Computed values

Q: What does HSE12 give for β-Bi₂O₁₁Ti₄ (under uniaxial strain of -0.5% in the [010] direction)?
A: The theoretical Eg^dir is 4.481 eV.

Task: estimate the MACE-MPA-0 (machine-learned potential) result for CoNi₅Ru₄ in No. 10.
Answer: transverse wave speed cT in a polycrystalline solid 3.536 km s⁻¹ and elastic Debye temperature θD 506.9 K

Q: What does r²SCAN give for CoSiN2 in P63/mmc?
A: The electronic density of states near the Fermi level (within about 0.2 eV) is 0.725 states/eV per atom.

Task: estimate the r²SCAN result for Sn3Si4C3 in R3m (+1% biaxial strain in the (0001) plane) (remark: doubtful: the k-mesh, or the interpolation on it, may be too coarse).
Answer: lowest zone-centre optic mode frequency (negative when imaginary) 43.44 cm^-1

Q: What does DFT-LDA give for B₃Ir₂ in No. 194?
A: The electronic density of states near the Fermi level (within about 0.2 eV) is 0.231 states/eV per atom.

Task: estimate the r2SCAN+D3(BJ)+SOC result for ε-NTa in No. 189 ((0001) plane strained biaxially by +1.6%).
Answer: electronic density of states near the Fermi level (within about 0.2 eV) 0.090 states/eV per atom, energy difference ΔE with respect to the unstrained lattice 12.70 meV per atom and ⟨σ∥⟩ (tension positive) 11.10 GPa

Task: estimate the DFT-LDA result for Mn₃Pb in No. 99.
Answer: net magnetization 0.00 μB/atom

Q: What does r²SCAN give for ordered Ga₀.₈Al₀.₂N in No. 119 (at 4 gigapascals) (remark: without LO-TO splitting)?
A: The highest phonon wavenumber at q = 0 (without LO–TO splitting) is 800 cm^-1.

Task: estimate the r²SCAN result for FePd3 in I4/mmm.
Answer: average volume per atom 14.4 Å3/atom

Q: What does PBEsol+DMFT give for F₆MoNaTl₂ in No. 225?
A: The theoretical bandgap is 3.55 eV.

Task: estimate the GGA-PBEsol result for AuHfZn in No. 187.
Answer: elastic Debye temperature θD 261.6 K

Task: estimate the MACE-MPA-0 (machine-learned potential) result for ordered WIn₀.₅Ga₀.₅O₄ in No. 44 (at 1.5 gigapascals) (remark: without LO-TO splitting).
Answer: highest phonon wavenumber at q = 0 (without LO–TO splitting) 727 cm^-1

Task: estimate the HSEsol result for PtRhVW in No. 47.
Answer: lowest zone-centre optic mode frequency (negative when imaginary) 119.4 cm^-1

Task: estimate the HSE result for Ba₆Ge₃PbSn₂ in No. 5.
Answer: average volume per atom 36.9 Å3/atom

Q: What does HSE give for In3Al2P3As2 in Imm2 (-2% biaxial strain in the (001) plane)?
A: The longest P bond length in the first coordination shell is 2.537 Å and the strain component in the direction normal to (001) is 2.064 %.

Task: estimate the r2SCAN+SOC result for Fr3CsBr4I4 in Amm2 (remark: doubtful: it includes the strain energy of another functional's geometry).
Answer: enthalpy of formation -1.34 eV atom⁻¹

Q: What does rVV10 give for SSnTe in No. 187?
A: The average volume per atom is 27.6 Å3/atom.

Q: What does TPSS give for AuCa₂Pd in No. 225?
A: The electronic density of states near the Fermi level (within about 0.2 eV) is 0.461 states/eV per atom and the average Fermi velocity is 6.828 10⁵ m/s.

Task: estimate the GGA-PBEsol result for Co₂GaY₂ in No. 71.
Answer: average volume per atom 17.6 Å3/atom

Task: estimate the r2SCAN+D3(BJ) result for MgSi in No. 11.
Answer: enthalpy of formation -0.03 eV atom⁻¹

Q: What does mBEEF give for F₆HgInMo in No. 149?
A: The theoretical bandgap is 0.51 eV.

Task: estimate the r²SCAN result for Ba₂MgSr in No. 123.
Answer: bulk resistivity at room temperature 59.2 μΩ·cm

Q: What does GGA-PBEsol give for half-Heusler AsCoZr?
A: The C44 is 82.91 GPa, the Poisson's ratio (Voigt–Reuss–Hill average) is 0.275, the longitudinal acoustic velocity (polycrystalline average) is 6.068 km s⁻¹, the transverse wave speed cT in a polycrystalline solid is 3.381 km s⁻¹ and the elastic Debye temperature θD is 444.7 K.

Q: What does mBEEF give for IrTa₂Ti in No. 225?
A: The enthalpy of formation is -0.37 eV atom⁻¹.